With PBEsol, we obtain for monoclinic La$_{2}$HfZrO$_{7}$ in Cm (remark: doubtful) a hole mass (harmonic mean over directions) of 1.674 m_e. Calculations on NaLi2AgI4 in I-42m with AK13 (remark: doubtful) yield a hole mass (harmonic mean over directions) of 2.138 m_e. Calculations on cubic BaSrSn in F-43m with r2SCAN yield a hole mass (harmonic mean over directions) of 0.596 m_e, a shear modulus (Hill average) of 13.25 GPa, a Young's modulus (Hill average) of 33.55 GPa, an elastic constant C11 of 48.98 GPa and an elastic constant C12 of 11.43 GPa. Calculations on cubic Ba$_{2}$ZrMnO$_{6}$ in Fm-3m with vdW-DF (remark: not the ground state) yield a hole mass (harmonic mean over directions) of 3.479 m_e and a largest spin moment on one atom of 2.660 μB. Calculations on tetragonal BeOsGe in I4mm with PBEsol (remark: doubtful) yield a hole mass (harmonic mean over directions) of 0.184 m_e. With PBEsol+D3(BJ), we obtain for rhombohedral As$_{2}$S$_{2}$Se in R3m a hole mass (harmonic mean over directions) of 0.125 m_e. With r²SCAN+rVV10, we obtain for monoclinic SrLi$_{2}$GeS$_{2}$Se$_{2}$ in C2 a hole mass (harmonic mean over directions) of 0.729 m_e. With EV93, we obtain for SrAlGaB2O7 in R3 (remark: doubtful) a hole mass (harmonic mean over directions) of 7.093 m_e. With optB86b-vdW, we obtain for rhombohedral CdIn$_{4}$P$_{4}$Se in R3m a hole mass (harmonic mean over directions) of 0.093 m_e. Calculations on triclinic ordered CuAlTe$_{0.5}$Se$_{0.5}$S in P1 with LDA yield a hole mass (harmonic mean over directions) of 0.366 m_e and an energy of mixing from Cu2Al2SeS3 and Cu2Al2Te3Se in the C2 structure of 22.98 meV/atom. Calculations on orthorhombic ordered Mg$_{0.75}$Hg$_{0.25}$S$_{0.5}$Se$_{0.5}$ in Pmm2 with r2SCAN (remark: doubtful) yield a hole mass (harmonic mean over directions) of 0.798 m_e. Calculations on monoclinic ordered Mg$_{0.5}$Cd$_{0.25}$Zn$_{0.25}$Se$_{0.75}$S$_{0.25}$ in Cm with r²SCAN+D3(BJ) yield a hole mass (harmonic mean over directions) of 0.445 m_e and an energy of mixing from Mg2CdZnSe4 and Mg2CdZnS4 in the I-42m structure of 3.250 meV/atom.